Crystal; Symmetry; Case; Method; Result
LuF3; Pm-3m; uniaxial strain ∥ [001]: +1.2%; HSE06@PBE; calculated minimum direct energy gap 9.502 eV
Cs3ReO4; I-42m; -; HSE06+BSE; lowest direct exciton binding energy 2.310 eV